DFT results

| compound | space group | case | method | remark | result |
|---|---|---|---|---|---|
| a free-standing (011) film of 8 cation layers cut from polar orthorhombic (Pca21) Hf0.5Zr0.5O2 | - | polar axis c, Hf and Zr in alternate planes, at +1.5% biaxial strain, bare | HSE06 on r²SCAN+rVV10 geometries | not checked against measurements | energy of the equally strained parent crystal relative to the unstrained bulk monoclinic (P21/c) phase 83.2 meV per cation |
| InN(0001) 2×2 (N adatoms, H-covered) | - | reaction B(C2H5)3(g) + H* → B(C2H5)2* + C2H6(g) (exchange with a surface group; the molecule's C atom bonds to the surface group's H atom, and the rest of the molecule stays on the surface) at a surface N adatom, periodic surface cell, 1.30 nm² | rev-vdW-DF2//r²SCAN+rVV10 | not checked against measurements | energy of adsorption before reaction, with negative values for bound states -1.29 eV; E(separated products) − E(separated reactants) -1.35 eV; reaction energy from separated reactants to adsorbed products, before desorption -1.61 eV; energy cost of desorbing the gaseous product from the surface 0.26 eV |
| Si-I | - | As_Si-Ni_i, μ_tot(q = +1) = 0 μB, μ_tot(q = 0) = 1 μB | DFT-HSE06 | the pair isn't bound at some charges; depends on the cell's size; from an extrapolated curve; such barriers missed their lab check, and real ones can be far lower | classical barrier to electron trapping by the defect in charge state +1, from configuration-coordinate curves 0.01 eV |
| single Ir interstitial in amorphous SiO2 containing one OH group for every six Si atoms | - | charge state 0, averaged over cells | r²SCAN+rVV10 on r²SCAN geometries | not checked against measurements; the glass is a bond-switching model; a lower path may be missing | barrier for 10 Å migration out of its deepest site 2.63 eV |
| orthorhombic Sb2Se3 | Pnma | Si on Se's site, on the 4c site with 3 Sb neighbours at a mean 2.87 Å | DFT-HSE06 | - | shortest Si–Sb bond length, q = -2 2.65 angstrom; distance of the Si atom from the lattice site, charge -2 0.21 angstrom |
| amorphous 1:1:4 indium-gallium-zinc oxide | - | Ga atom (with a share of the trapped electrons; neighbours O at 1.91, 1.93 and 1.95 Å; nearest metal Zn at 2.52 Å; 2.56 Å from the defect) at interstitial H (charge -1; as a hydroxyl; nearest metals Zn at 2.4 Å, Ga at 2.6 Å, Zn at 2.6 Å, Ga at 2.7 Å and Zn at 2.8 Å) | HSE06 on r²SCAN geometries | such values missed their lab check; a learned potential made the glass; the structure isn't a minimum in HSE06; it may ionize in a larger cell; metals trap two of the electrons, and in HSE06 such forms are almost never as stable as charge +1; includes a lasting rearrangement of the glass | quadrupole interaction constant C_Q of the ⁷¹Ga nucleus -28.3 MHz; ηQ 0.45 |
| cuprite Cu2O | - | V_Cu-H_i, charge 0, C3v symmetry, local vibrational mode: the 5th highest of 5, mostly of atoms other than the defect's H, in a phonon gap | DFT-r2SCAN | may depend on the cell's size and k-points | fractional contribution to the kinetic energy of the mode from one oxygen atom located 1.03 Å from the defect hydrogen 0.40; fractional contribution to the mode kinetic energy from an O atom in the neighbourhood of the defect 0.26; proportion of the vibrational mode's kinetic energy localised on the hydrogen of the defect 0.02 |
| TiO2:Ga,W (α-PbO2 type, 2 Ga_Ti + 1 W_Ti per 16 f.u.) | - | relaxed to zero stress, lowest-energy configuration sampled | r²SCAN+rVV10 | this method missed its lab check; these methods wrongly put other TiO2 phases below rutile; the α-PbO2-type cell's phonons weren't tested | ΔE_tot w.r.t. the rutile-type phase -15.4 meV per formula unit |
| wurtzite AlN | No. 186 | Mn_Al, charge +1, spin 3/2, about Cs symmetry, nucleus: Al with 4 N at 1.87 to 1.94 Å, 3.05 Å from the atom with the most spin, mean of 2 alike | DD-PBE0 on HSE06 geometries | - | ²⁷Al CQ 5.89 MHz; integrated spin magnetization in the atom's Voronoi volume 0.004 electrons |
| wurtzite ZnO | - | substitutional Tc impurity at the Zn site, spin-polarized, total moment 3 μB at charge state +2 and 4 μB at charge state +1, not the lowest-energy structure but a metastable one at charge state +2 | HISS | - | mass-weighted displacement ΔQ between charge states +2 and +1 2.73 amu^½ Å; largest atom displacement on changing charge state, +2/+1 0.26 angstrom |
| (001)-oriented monoclinic HfO2 after surface hydroxylation (7.6 × 10¹⁴ OH/cm² in bridging sites) | - | F atom (bonded to B; accepting an H bond from O; one of 2 alike) of intact adsorbed BF3, coverage 0.95 × 10¹⁴ cm⁻² | PBEsol ΔSCF on r²SCAN+rVV10 geometries | not checked against measurements | F 1s XPS chemical shift referenced to the F atom bonded to B in the free BF3 molecule -3.58 eV |
| amorphous-state AlOF | - | ligand transfer F* + Ga(CH3)3 → CH3* + GaF(CH3)2, which hands CH3 to a top Al atom (originally bonded to 4 F and 2 O), 1.39 nm^2 surface supercell | rev-vdW-DF2//r²SCAN+rVV10 | r2SCAN+rVV10 missed its lab check on barriers; a higher saddle may lie on the way; a lower path may exist; one site of one small amorphous model; the barrier may be largely the molecule's release from another site; the starting site has a lower form | activation energy from the adsorbed state 0.76 eV; energy of the transition state relative to the isolated reactants 0.11 eV; reverse reaction barrier with the products still adsorbed 0.17 eV |
| Al2Cu | No. 140 | C16 phase, under uniaxial tensile stress along [100] | DFT-r2SCAN | - | min. Al-Al distance at max. stress (neighbors defined at zero strain) 2.8 angstrom; d_max(Al–Al) at peak stress over the neighbour pairs of the undeformed lattice 3.28 angstrom; minimum Cu–Al distance at maximum stress among atoms that are neighbors in the unstrained crystal 2.59 angstrom; longest Cu-Al distance at maximum stress among pairs that are neighbours in the undeformed lattice 2.64 angstrom; min. Cu-Cu distance at max. stress (neighbors defined at zero strain) 2.38 angstrom; d_max(Cu–Cu) at peak stress over the neighbour pairs of the undeformed lattice 2.38 angstrom |
| (10-10) surface of GaN with one NH2 group bound to each outermost gallium atom and one hydrogen atom to each outermost nitrogen atom | - | C atom (in CH5GaN; bonded to 3 H and Ga) of the adsorbed product of the step N-GaMe2* + NH3 → N-GaMe(NH2)* + CH4 (earlier: GaMe3 binds at N-H and loses Me as CH4), coverage 1.01 × 10¹⁴ cm⁻² | r²SCAN on r²SCAN+rVV10 geometries | the product may have lower forms | Q_Bader of C (ground state) -0.39 e; C Bader charge (core-hole state, incl. hole charge) -1.20 e; ΔN_Bader of the adsorbate (core-hole state minus ground state, overestimates charge transfer) 0.21 |
| reaction Rh(CH2CHCHCH2)(Cp)* → Rh(CH2CHCHCH)(Cp)* + H* on Rh(111) precovered with 12.7 H per nm² | - | cell cross-section 1.57 nm^2 | harmonic transition-state theory on r²SCAN+rVV10//rev-vdW-DF2 | the same calculation in rev-vdW-DF2 missed its lab check on clean surfaces' barriers; an adsorbate's ring lies on the surface, and has nearly left its metal; an adsorbed state may be short-lived; the slab's lower magnetic state isn't used; may be too fast, as any rise to the separated fragments isn't counted | log₁₀ of the forward rate constant kf (s⁻¹) at 200 °C 2.5; log₁₀ of the forward rate constant kf (s⁻¹) at 300 °C 4.3; log₁₀ of the forward rate constant kf (s⁻¹) at 400 °C 5.5 |
| LiRh3 | No. 44 | - | DFT-HSE06 | not checked against measurements | ballistic conductance per unit area across the (001) plane 1.06 ×10¹⁵ S/m²; ballistic conductance per unit area across the (100) plane 1.39 ×10¹⁵ S/m²; ballistic conductance per unit area across the (010) plane 0.696 ×10¹⁵ S/m²; ballistic conductance per unit area across the (110) plane 1.37 ×10¹⁵ S/m²; ballistic conductance per unit area across the (101) plane 1.31 ×10¹⁵ S/m²; ballistic conductance per unit area across the (011) plane 1.03 ×10¹⁵ S/m² |
| monoclinic O2Zr | - | Tc_Zr, charge -1, spin 1, about C1 symmetry, nucleus: O with 1 Tc at 2.00 Å and 2 Zr at 2.06 to 2.10 Å, 2.0 Å from the atom with the most spin | r²SCAN on HSE06 geometries | - | nuclear quadrupole coupling constant of ¹⁷O -2.36 MHz; integrated spin magnetization in the atom's Voronoi volume 0.075 electrons |
| Ru(CO)5 on the (0001) surface of ruthenium precovered with 3.8 CO species per nm² | - | cell cross-section 1.59 nm^2 | rev-vdW-DF2 | a ligand is bound by another atom than usual; it may split as it lands | shortest Ru(adsorbate)–Ru(surface) bond length 2.70 angstrom; shortest interfacial C–Ru bond, adsorbate C to surface Ru 1.87 angstrom; shortest interfacial O–Ru bond, adsorbate O to surface Ru 2.22 angstrom; longest intra-adsorbate Ru-O bond length 2.35 angstrom; longest intra-adsorbate C-O bond length 1.24 angstrom; longest intra-adsorbate Ru-C bond length 2.02 angstrom |
| amorphous ternary oxide containing indium and zinc in a mole ratio of 1 to 5 | - | O atom (bonded to 2 In and 2 Zn; 3.19 Å from the defect) at an O vacancy (charge +2; the missing O was bonded to 2 In and 2 Zn; nearest metals Zn at 2.3 Å, Zn at 2.4 Å, In at 2.4 Å, In at 2.7 Å and Zn at 2.9 Å) | HSE06 on r²SCAN geometries | such values missed their lab check; a learned potential made the glass; the sign means little, as η is near 1 | ¹⁷O quadrupole coupling C_Q (eQV_zz/h) 2.19 MHz |
| hexagonal La2O3 | No. 164 | Bi_La, charge +1, spin 1/2, about C3v symmetry, nucleus: La with 7 O at 2.37 to 2.77 Å, 4.67 Å from the atom with the most spin, mean of 3 alike | DFT-HSE06 | this charge is never the stable one; the isotropic part lacks core polarization | eigenvalue of the ¹³⁹La hyperfine interaction tensor with the smallest absolute value 10.5 MHz; intermediate-magnitude principal value of the ¹³⁹La hyperfine tensor 10.5 MHz; principal ¹³⁹La hyperfine coupling of largest magnitude 11.9 MHz |
| complex of hydrogen with silicon-site nitrogen close to where HfO2 meets (001)-oriented Si | - | 1.8 Å beneath the top (001) surface of Si in contact with HfO2, interface 1 | DFT-r2SCAN | one site in one model; a metastable level in HSE06; the passivant doesn't stay bonded at the defect; includes a wider rearrangement of the stack; its depth differs with its charge; the same calculation in HSE06 missed its lab check | thermodynamic charge-state transition energy (-1/-2) from the top of the silicon valence band 0.13 eV |
| HF2⁻-mediated scission of the Si-Si σ bond in SiF3-SiH2CH3 in water (cluster model of carbon-doped silicon) | - | associative pathway, 3 additional explicit waters, etchant concentration 1 mol/L | LC-ωPBE-D3(BJ)/SMD//B3LYP-D4 | this method missed its lab check | G(TS1) − G(separated reactants) for Si–F formation at 25 °C 22.4 kJ mol⁻¹; free energy of intermediate 1 (adduct) at 25 °C with respect to the separated reactants -8.8 kJ mol⁻¹; G_rel of the second TS (H transfer and Si–F bond formation, 25 °C, zero at the isolated reactants) 24.4 kJ mol⁻¹; Gibbs free energy of the second intermediate (adduct) relative to the separated reactants at 25 °C 18.8 kJ mol⁻¹; Gibbs energy of the third transition state relative to the separated reactants (Si-Si breaks and 2 H transfers, 25 °C) 93.2 kJ/mol; free energy of the product complex with respect to the isolated reactants at 25 °C -134.2 kJ mol⁻¹ |
| beta-Ga2O3 | C2/m | Re on Ga's site, on the Ga site with 6 O neighbours at a mean 2.00 Å, net spin 0 μB at charge +4 and 1 μB at charge +3, in a metastable form at charge +4 | HISS | this method missed its lab check | (4+/3+) CTL above the VBM 0.74 eV; (4+/3+) CTL below the CBM 4.65 eV |
| β-Si3N4 | P63/m | Cd on Si's site, charge -1, spin 1/2, about Cs symmetry, nucleus: N with 3 Si at 1.72 to 1.74 Å, 2.73 Å from the atom with the most spin, mean of 2 alike | DD-PBE0 on HSE06 geometries | - | isotropic ¹⁴N hfcc 1.59 MHz; axial part b of the ¹⁴N hyperfine interaction (A∥ = a_iso + 2b) 1.54 MHz; ¹⁴N NQCC -2.31 MHz; integrated spin magnetization in the atom's Voronoi volume 0.023 electrons |
| α-cristobalite SiO2(101) slab bearing 4.9 single silanols (≡Si-OH) per square nanometer of surface | - | band of the Si-O stretch of O bonded to Hf and Si (mixed with the Hf-O stretch of O bonded to Hf and Si; one mode per cell) at the reacting site after the step O-HfI3* + H2O → O-HfI2(OH)* + HI (earlier: HfI4 binds at O-H and loses I as HI), supercell cross-section 1.6 nm² | r²SCAN+rVV10 | such values missed their lab check in r2SCAN+rVV10; the product may have lower forms | harmonic frequency ω 1014 cm^-1; harmonic wavenumber with deuterium substituted for hydrogen 1016 cm^-1 |
| N2TaTi | No. 141 | vacancy-assisted gold migration, ordered alloy, substitutional on the N site, paired with a N vacancy | DFT-r2SCAN | this method missed its lab check; diffusion in real samples may be far faster | activation energy of diffusion with equilibrium vacancies, referenced to N2 4.41 eV |
| rocksalt MgO | - | S_O, charge +3, spin 1/2, about C1 symmetry, nucleus: O with 6 Mg at 2.09 to 2.18 Å, 3.14 Å from the atom with the most spin | PBEsol on HSE06 geometries | this charge is never the stable one | ¹⁷O A_iso -1.06 MHz; axial component of the ¹⁷O hyperfine tensor, (A∥ − A_iso)/2 -4.58 MHz; nuclear quadrupole coupling constant of ¹⁷O 1.10 MHz; integrated spin magnetization in the atom's Voronoi volume 0.029 electrons |
| an N vacancy near the interface of pseudomorphic Al0.5Ga0.5N on GaN(0001) | - | 3.5 Å into the Al0.5Ga0.5N from interface 1, the Ga face, (0001), of GaN against Al0.5Ga0.5N, at a site bonded to 2 Al + 2 Ga | DFT-HSE06 | one site in one model; one charge is only metastable; this method missed its lab check | ET,vert(-1→0) − EV(GaN) 2.80 eV; Franck-Condon relaxation energy in charge state 0 after the vertical transition from -1 0.78 eV; mass-weighted displacement ΔQ between charge states 0 and -1 3.2 amu^½ Å |
| amorphous In-Ga oxide (In:Ga = 2:1) | - | 24 Ga atoms, defect-free, quenched sample 7 | DFT-r2SCAN | not checked against measurements; a learned potential made the glass | site-averaged Ga 1s binding energy shift ΔEB neglecting final-state effects for the 14 atoms with a first coordination shell of 4 O, relative to the overall Ga average 0.05 eV; site-averaged Ga 1s binding energy shift ΔEB neglecting final-state effects for the 10 atoms with a first coordination shell of 5 O, relative to the overall Ga average -0.07 eV |
| a free-standing (001) film of 6 cation layers cut from monoclinic (P21/c) Hf0.5Zr0.5O2 | - | Hf and Zr in alternate planes, 2×1 cell, bare, doped with 1 Ge for Hf per 53 Å² cell, dopants in the middle layers | PBEsol on r²SCAN+rVV10 geometries | not checked against measurements | Ge dopant formation energy with rutile GeO2 as source and monoclinic HfO2 as sink 0.553 eV per Ge |
| zincblende AsGa | No. 216 | Ga_As-O_As, ground-state configuration in each charge state | DFT-HSE06 | - | hydrostatic strain-induced shift in formation energy for charge state q = -1 at ΔV/V = -1.5%, with EF at the valence band maximum -79 meV; hydrostatic strain-induced shift in formation energy for charge state q = -1 at ΔV/V = +1.5%, with EF at the valence band maximum 68 meV; change in defect formation energy at -2% biaxial strain in the (001) plane, most favorable orientation, charge state -1, Fermi level at the VBM -297 meV; change in defect formation energy at +2% biaxial strain in the (001) plane, most favorable orientation, charge state -1, Fermi level at the VBM -88 meV; change in defect formation energy at -1% strain under uniaxial stress along [110] for charge state -1, most favorable orientation, Fermi level at the VBM -124 meV; change in defect formation energy at +1% strain under uniaxial stress along [110] for charge state -1, most favorable orientation, Fermi level at the VBM -58 meV |
| interstitial hydrogen near the Si(001)/SiO2 interface (model 3) | - | z = 1.3 Å into a-SiO2 (z = 0 at interface 1), nearest bonded atoms 1 Si at q = +1 and 1 Si at q = -1 | DFT-HSE06 | one site in one model; its rebonding leaves an atom further out short of a bond; the H stays a proton, with its electrons on the stack's own atoms | total spin moment in charge state 0 1 μB; d(H–O), shortest bond of the H atom, q = 0 0.962 angstrom; IAO atomic charge of H for the defect in charge state 0 0.40 e; highest Hirshfeld atomic spin density, on Si, q = 0 0.49 μB |